Computed values

At the PBEsol on rescaled r2SCAN geometries level, B trapped at a vacancy of Al in Ni2Al3 [P-3m1] (the lowest of the inequivalent Al sites) (remark: not checked against measurements; the lowest interstitial has a host atom off its site, which may take a high barrier to reach; in the undisturbed crystal it would dissolve less, bind to vacancies more strongly and perhaps move faster) shows a common logarithm of the vacancy content per matrix atom that puts half of the B in B–vacancy complexes at 100 °C of -38.3, a common logarithm of the vacancy content per matrix atom that puts half of the B in B–vacancy complexes at 400 °C of -21.2 and a common logarithm of the vacancy content per matrix atom that puts half of the B in B–vacancy complexes at 800 °C of -13.2. At the r2SCAN+rVV10 on rescaled r2SCAN geometries level, B bound to the Si vacancy in MoSi2 [#139] (remark: not checked against measurements) shows a common logarithm of the vacancy content per matrix atom that puts half of the B in B–vacancy complexes at 100 °C of -40.8, a common logarithm of the vacancy content per matrix atom that puts half of the B in B–vacancy complexes at 400 °C of -23.0 and a common logarithm of the vacancy content per matrix atom that puts half of the B in B–vacancy complexes at 800 °C of -14.9. At the RPBE on rescaled r2SCAN geometries level, B bound to the C vacancy in Ta2C [#164] (remark: not checked against measurements) shows a common logarithm of the vacancy content per matrix atom that puts half of the B in B–vacancy complexes at 100 °C of -37.9, a common logarithm of the vacancy content per matrix atom that puts half of the B in B–vacancy complexes at 400 °C of -21.1 and a common logarithm of the vacancy content per matrix atom that puts half of the B in B–vacancy complexes at 800 °C of -13.2. According to r²SCAN, B bound to the Co vacancy in CoSi2 [#225] (remark: not checked against measurements; the lowest interstitial has a host atom off its site, which may take a high barrier to reach; in the undisturbed crystal it would dissolve less, bind to vacancies much more strongly and perhaps move faster) has a common logarithm of the vacancy content per matrix atom that puts half of the B in B–vacancy complexes at 100 °C of -19.7, a common logarithm of the vacancy content per matrix atom that puts half of the B in B–vacancy complexes at 400 °C of -10.7 and a common logarithm of the vacancy content per matrix atom that puts half of the B in B–vacancy complexes at 800 °C of -6.6. According to PBEsol on rescaled r2SCAN geometries, B bound to the C vacancy in Ti2CN [#141] (remark: not checked against measurements; the lone vacancy reconstructs, with one N atom moved from its own site to a site of C) has a common logarithm of the vacancy content per matrix atom that puts half of the B in B–vacancy complexes at 100 °C of -43.3, a common logarithm of the vacancy content per matrix atom that puts half of the B in B–vacancy complexes at 400 °C of -23.7 and a common logarithm of the vacancy content per matrix atom that puts half of the B in B–vacancy complexes at 800 °C of -14.6. At the r2SCAN+rVV10 on rescaled r2SCAN geometries level, B bound to the Ta vacancy in Ta2AlC [#194] (remark: not checked against measurements; the lowest interstitial has a host atom off its site, which may take a high barrier to reach; in the undisturbed crystal it would dissolve less, bind to vacancies more strongly and perhaps move faster; a site further from the vacancy may bind it more) shows a common logarithm of the vacancy content per matrix atom that puts half of the B in B–vacancy complexes at 100 °C of -4.1, a common logarithm of the vacancy content per matrix atom that puts half of the B in B–vacancy complexes at 400 °C of -2.9 and a common logarithm of the vacancy content per matrix atom that puts half of the B in B–vacancy complexes at 800 °C of -2.3. At the RPBE on rescaled r2SCAN geometries level, B bound to the N vacancy in TiAlN2 [#141] (remark: not checked against measurements) shows a common logarithm of the vacancy content per matrix atom that puts half of the B in B–vacancy complexes at 100 °C of -69.8, a common logarithm of the vacancy content per matrix atom that puts half of the B in B–vacancy complexes at 400 °C of -38.6 and a common logarithm of the vacancy content per matrix atom that puts half of the B in B–vacancy complexes at 800 °C of -24.1. At the PBEsol on rescaled r2SCAN geometries level, B bound to the Mo vacancy in Mo3Si [#223] (remark: not checked against measurements) shows a common logarithm of the vacancy content per matrix atom that puts half of the B in B–vacancy complexes at 100 °C of -48.1, a common logarithm of the vacancy content per matrix atom that puts half of the B in B–vacancy complexes at 400 °C of -26.9 and a common logarithm of the vacancy content per matrix atom that puts half of the B in B–vacancy complexes at 800 °C of -17.0.